First-principles data

Compound, Case, Theory, Remark, Initial-state O 1s core-level binding energy shift relative to the O average in the defect-free film [eV], "O 1s binding energy shift without final-state effects, relative to the same atom in the absence of the defect [eV]"
amorphous InGaZnO4 quenched at 3 K/ps, "O atom (bonded to 1 In and 3 Zn; 3.24 Å from the defect) at an O vacancy (charge +2; the missing O was bonded to 1 In, 1 Ga and 1 Zn; nearest metals Zn at 2.3 Å, Zn at 2.8 Å, Ga at 3.0 Å, Ga at 3.0 Å and In at 3.2 Å)", DFT-r2SCAN, "not checked against measurements; a learned potential made the glass; without the cell's charged background, about 0.2 eV higher per unit of positive charge; with the core hole its sign may differ", 0.24, 0.44